Calculated properties

We ran HSE06 on C on O's site next to C on O's site in α-Al2O3 (R-3c) (charge 0, spin 1, about C1 symmetry, nucleus: Al with 5 O at 1.86 to 2.06 Å, 3.28 Å from the atom with the most spin) (remark: the isotropic part lacks core polarization) and found that its smallest-magnitude principal value of the ²⁷Al hyperfine tensor is 26.3 MHz, its ²⁷Al principal hyperfine constant A_ii (middle in magnitude) is 26.4 MHz and its principal ²⁷Al hyperfine coupling of largest magnitude is 38.6 MHz.
We ran r2SCAN on a freestanding 0.76-nm-thick (111)-oriented thin film of cobalt silicide CoSi (P2_13) (asymmetric 12-layer slab, Co-terminated top cut 0.71 Å above the underlying Si layer, ordered F adlayer of 3 atoms nm⁻² on top, 300 K, transport direction [1-21]) (remark: not checked against measurements; magnetic here, unlike the bulk, perhaps spuriously; functionals differ widely on its moments) and found that its width-normalized ballistic conductance at ΔE_F = -0.2 eV is 1.25 G₀/nm, its width-normalized ballistic conductance at ΔE_F = -0.1 eV is 1.21 G₀/nm, its width-normalized ballistic conductance at ΔE_F = +0.1 eV is 2.32 G₀/nm and its width-normalized ballistic conductance at ΔE_F = +0.2 eV is 2.88 G₀/nm.
When Fe_5/α-cristobalite SiO2(101), F coverage 4.9 per nm² (lowest-lying isomer found, unreacted with the support) is calculated with rev-vdW-DF2 (remark: the same calculation in r2SCAN+rVV10 missed its lab check; rests on an intact structure that is metastable against reacting with the surface), the per-atom dissociation energy of the supported cluster into isolated adatoms is 2.42 eV, the energy to remove one atom from the cluster as an isolated adatom is 3.27 eV, the per-atom energy with the bulk metal as zero is 2.45 eV, the binding energy per atom relative to free atoms (positive = bound) is 2.58 eV and the energy required to break up into separate 3- and 2-atom clusters on the surface is 4.22 eV.
When a Ga atom (bonded to 5 O; 3.05 Å from the defect) at interstitial H (charge +1; as a hydroxyl; nearest metals Ga at 2.4 Å, In at 2.6 Å, Ga at 2.7 Å, Ga at 3.1 Å and Ga at 3.2 Å) in amorphous indium gallium zinc oxide with an atomic ratio of In:Ga:Zn = 3:2:1 is calculated with r2SCAN (remark: not checked against measurements; a learned potential made the glass; includes a lasting rearrangement of the glass; without the cell's charged background, about 0.2 eV higher per unit of positive charge; with the core hole its sign may differ), the ΔE_B(Ga 1s, initial state) with respect to the pristine-film Ga average is 0.09 eV and the Ga 1s binding energy shift in the initial-state approximation, relative to the same atom without the defect is 0.09 eV.